Simulation summary

* clean (-111)-oriented monoclinic ZrO2 surface, S atom (bonded to H and C, and to Zr of the surface; donating an H bond to O) of intact adsorbed MeSH, adsorption density 0.75 nm⁻²: HSE06 ΔSCF on r2SCAN+rVV10 geometries (remark: not checked against measurements; at best metastable, as a reacted form is lower) core-level S 2p3/2 binding-energy shift (relative to S bonded to H and C in gaseous MeSH) -0.85 eV